Computed values

Task: estimate the DFT (PBEsol) result for ordered Hf$_{0.5}$Ti$_{2.5}$Ni$_2$Zn (space group I4/mmm) (remark: doubtful: the cell and its end members may not have kept one structure).
Answer: Ti$_3$Ni$_2$Zn–Hf$_3$Ni$_2$Zn mixing energy (P4/mmm endmembers as reference) -7.624 meV/atom